r²SCAN+rVV10 predicts that BeGeF4 [P21] has a formation enthalpy of -2.8 eV/atom.
DFT-r2SCAN gives trigonal Cd2AuGaO4 [P-3m1] a formation enthalpy of -1.1 eV/atom.
r²SCAN+rVV10 predicts that orthorhombic MgH2F4 [Pnnm] has a formation enthalpy of -2.6 eV/atom.
r²SCAN+rVV10 gives rhombohedral Cs3As7 [R3] a formation enthalpy of -0.4 eV/atom.
DFT-r2SCAN gives NaMn4AsS3 [Pmm2] a formation enthalpy of -0.9 eV/atom.
r²SCAN+U gives orthorhombic KAgCrO4 [Imma] a formation enthalpy of -1.5 eV/atom.
DFT-r2SCAN gives Tl2O3 [R-3c] a formation enthalpy of -0.8 eV/atom. Experimentally, Tl2O3 (Ia-3) has a formation enthalpy of -394.6 kJ/mol (298.15 K).
DFT-PBE predicts that tetragonal SrMgSiSe4 [I-4] has a formation enthalpy of -1.1 eV/atom.